LaNb2Ru3 [P4/mmm]
functional: r2SCAN+SOC
density of states within about 0.4 eV of the Fermi level: 0.601 states/eV per atom